Simulation summary

| Compound | Symmetry | Case | Method | E_strained − E_unstrained [meV/atom] | Uniaxial stress (tension positive) [GPa] |
|---|---|---|---|---|---|
| Hf₃Mo₃N₈Nb₂ | Pm, #6 | +3% uniaxial strain along [100], other dimensions held | PET-OMat-S (machine-learned potential) | 11.73 | 10.94 |